Computed values

amorphous phase of In-Ga-Zn-O with 3:2:1 cation stoichiometry, O atom (bonded to 2 In and 1 Ga at 1.85 to 2.24 Å), quenched structure 4, no defects; LAK on r²SCAN geometries (remark: such values missed their lab check; a learned potential made the glass); C_Q (e²qQ/h) of ¹⁷O 4.65 MHz
the reaction WO2Cl2* → WO2Cl* + Cl* on Si-terminated tetragonal WSi2(112) precovered with 12.9 O per nm², 1.24 nm² cell; optB88-vdW//rev-vdW-DF2 (remark: this method puts whole depositions too far uphill; the surface itself rearranges; an adsorbed state may be short-lived; it may split as it lands; the layer rearranges into a higher form than its reference, and a lower one may exist; may include a further rebuilding of the surface); reaction energy for separately adsorbed reactants and products -0.92 eV